DFT results

PBEsol gives delafossite PdCoO2 (space group R-3m) (-1.5% uniaxial strain along [11-20], other dimensions held) (remark: doubtful) a density of states within about 0.2 eV of the Fermi energy of 0.168 states/eV per atom.
LDA predicts that Se (space group C2/m, #12) (at 0.5 GPa) (remark: doubtful) has a density of states within about 0.2 eV of the Fermi energy of 0.165 states/eV per atom.
rev-vdW-DF2 gives C5Cr4Nb (space group R-3m, #166) a density of states within about 0.2 eV of the Fermi energy of 0.764 states/eV per atom, a spin polarisation near the Fermi level of 34.51 % and a maximum local spin moment of 1.395 μB.
PBE gives IrSi4Ta3 (space group Pm, #6) a density of states within about 0.2 eV of the Fermi energy of 0.364 states/eV per atom.
BLYP+D3(BJ) gives Ga7P3Sb4 (space group R3m, #160) (-1% uniaxial strain along [0001]) a V/N of 25.3 Å³/atom.
PBE predicts that KLaO6Sn2 (space group Amm2, #38) (+1% biaxial strain in the (010) plane) (remark: doubtful) has a hole conductivity effective mass (directional harmonic mean) of 1.880 m_0.
PBEsol gives Ge2Si (space group Fm-3m, #225) (on the lattice of Ni2Si) a density of states within about 0.2 eV of the Fermi energy of 0.356 states/eV per atom and a mean Fermi velocity ⟨vF⟩ of 14.70 10⁵ m/s.
MACE-MPA-0 (machine-learned potential) predicts that AlB5In2N8 (space group P3m1, #156) (+2% biaxial strain in the (0001) plane, other dimensions held) has an elastic strain energy of 9.963 meV/atom and an average in-plane stress (σxx + σyy)/2 (tensile > 0) of 8.913 GPa.
PET-MAD-S 1.6 (machine-learned potential) predicts that wurtzite GaSb (space group P63mc, #186) (+3.38% shear strain between [1-100] and [11-20]) has an elastic strain energy of 3.129 meV/atom and a stress in shear of 1.063 GPa.
PBEsol predicts that In4P3As (space group R-3m) (-2.4% biaxial strain in the (10-10) plane, other dimensions held) has an average nearest-neighbor distance ⟨dNN⟩ of 2.683 Å, a smallest first-neighbour distance of phosphorus of 2.666 Å and a longest P bond length in the first coordination shell of 2.745 Å.
LDA gives MnPt2Pd9 (space group P-3m1) (on the lattice of MnPt2Ni9) a magnetization M of 0.33 μ_B/atom.
PBE gives NiCuAl2 (space group P4/mmm) (+3.6% biaxial strain in the (001) plane) a density of states within about 0.2 eV of the Fermi energy of 0.265 states/eV per atom, a mean Fermi velocity ⟨vF⟩ of 8.814 10⁵ m/s, an elastic strain energy of 12.99 meV/atom and an average in-plane stress (σxx + σyy)/2 (tensile > 0) of 4.474 GPa.